Calculated properties

crystal  symmetry  system  method  remark  result  expt.
intermetallic ZrFeRhGa  F-43m, No. 216  neutral v<sub>Fe</sub> defect, 32-atom supercell, elemental reference states  PBEsol  -  defect formation energy 0.3 eV  -
Sn<sub>3</sub>Ge<sub>4</sub>Si<sub>5</sub>  Pm, No. 6  B<sub>Si</sub> defect (site 3 of 5), 1 of 10 replaced  HSE06  -  calculated widest band gap in the vicinity of the Fermi level 0.253 eV; calculated highest occupied to lowest unoccupied eigenvalue gap 0.000 eV  -
Mn3Zn2Ga2  C2/m  neutral Ga vacancy, 28-atom cell  PBEsol  -  avg. 1NN radial relaxation around the defect (+ outward, − inward) -0.027 Å; maximum atomic displacement in the host lattice 0.290 Å  -
B2 VRu  Pm-3m, No. 221  Cu<sub>V</sub> defect, 1 of 16 replaced  r2SCAN  -  cell length a 2.983 Å; average distance from the dopant site to its 8 nearest neighbors 2.626 Å; atomic volume change ΔΩ/Ω<sub>0</sub> -0.366 %  -
tetragonal perovskite SrZrO<sub>3</sub>  -  -  MACE-MPA-0 (machine-learned potential)  -  ΔE<sub>f</sub> -3.4 eV atom⁻¹  SrZrO3 (Pnma): formation enthalpy -1767.3 kJ/mol (298 K)
ordered Si<sub>0.5</sub>Ge<sub>0.1</sub>Sn<sub>0.4</sub>  Imm2, No. 44  neutral Sn<sub>Si</sub> defect (site 5 of 5), 30-atom supercell, elemental reference states  PBEsol  -  defect formation energy 0.0 eV  -
intermetallic La<sub>2</sub>Pt<sub>2</sub>Mg  P4/mbm, No. 127  -  LDA  -  Debye temperature from elastic wave velocities 202.8 K  -
α-ThSi2-type CaSi<sub>2</sub>  -  -  HISS  -  DOS near E<sub>F</sub> (about ±0.4 eV) 0.227 states/eV per atom  -
intermetallic HfNb<sub>2</sub>Mo  P4/mmm, No. 123  vanadium-on-Nb substitution, 1 of 16 replaced  r2SCAN  -  DOS near E<sub>F</sub> (about ±0.4 eV) 1.122 states/eV per atom  -
intermetallic Pt<sub>2</sub>Al<sub>3</sub>  P-3m1, No. 164  Mg<sub>Pt</sub> defect, 1 of 18 replaced  r2SCAN-L  doubtful: it includes the strain energy of another functional's geometry  substitutional energy 3.0 eV  -
ordered Hf<sub>2.5</sub>Zr<sub>0.5</sub>PAs  Amm2, No. 38  -  PET-OMat-S (machine-learned potential)  doubtful: it relaxed to a cell whose proportions differ from the given one's by over 8%  K<sub>0</sub> 127 GPa  -
ZnMoO4  P2/c  As substituting for O (2-fold site), 1 in 16  BEEF-vdW  -  calculated highest occupied to lowest unoccupied eigenvalue gap 0.533 eV  -
In6Ga2TeSe7  -  neutral Te-on-Ga antisite (next to 1 In, 1 Se and 2 Te) in a sheet, 32-atom cell  HISS  -  ionization energy 6.2 eV  -
intermetallic Au<sub>3</sub>Cu<sub>2</sub>  I4/mmm, No. 139  Pt<sub>Cu</sub> defect, 1 of 10 replaced  MACE-MPA-0 (machine-learned potential)  -  substitutional energy 0.1 eV  -
intermetallic Fe<sub>2</sub>Pt<sub>2</sub>Cu<sub>5</sub>Ni  Pm, No. 6  -  MACE-MPA-0 (machine-learned potential)  -  K<sub>0</sub> 155 GPa  -
calcium iron oxide (CaFe<sub>3</sub>O<sub>4</sub>)  Pm-3m, No. 221  -  r2SCAN  doubtful: the cell and its end members may not have kept one structure  excess enthalpy over a mechanical mixture of Fm-3m CaO and Fm-3m FeO 111.4 meV atom⁻¹  -